Simulation summary

Task: estimate the DFT-PBE result for KBiZr2O6 (P4/mmm, No. 123) (remark: doubtful: it includes the strain energy of another functional's geometry).
Answer: E_f -2.47 eV/atom